SrZrPt2, slab cut parallel to the (110) plane, around 10 Å in thickness, indices relative to the ordered structure's axes, outermost Sr exchanged for Ca
functional: DFT-HSE06
theoretical energy gap: 0.00 eV